Simulation summary

formula	symmetry	method	result
NiVGe	Pnma, no. 62	r2SCAN	mean Bader charge (V) 1.08 e; mean Bader charge (Ni) -0.43 e; mean Bader charge (Ge) -0.64 e
SnBi	Fmmm	r2SCAN+rVV10	mean Bader charge (Sn) 0.04 e; mean Bader charge (Bi) -0.04 e
Ba₅Sb₅As₂	C2/m, no. 12	r2SCAN+rVV10	mean Bader charge (Ba) 1.27 e; mean Bader charge (Sb) -0.95 e; mean Bader charge (As) -0.78 e
Ca5SnSe6	C2/m	r2SCAN+rVV10	mean Bader charge (Ca) 1.50 e; mean Bader charge (Sn) 0.97 e; mean Bader charge (Se) -1.41 e
Ba2Pd2Sn	C2/c	r2SCAN	mean Bader charge (Ba) 1.17 e; mean Bader charge (Pd) -0.92 e; mean Bader charge (Sn) -0.49 e
NiZr₄Si	P4/mcc, no. 124	r2SCAN	mean Bader charge (Zr) 0.79 e; mean Bader charge (Ni) -1.52 e; mean Bader charge (Si) -1.64 e
MnSb2Se4	C2/m	r2SCAN+rVV10	mean Bader charge (Mn) 1.17 e; mean Bader charge (Sb) 1.02 e; mean Bader charge (Se) -0.80 e
Ga₂Cu₉Ge	P4/mmm, no. 123	r2SCAN	mean Bader charge (Cu) -0.04 e; mean Bader charge (Ga) 0.24 e; mean Bader charge (Ge) -0.12 e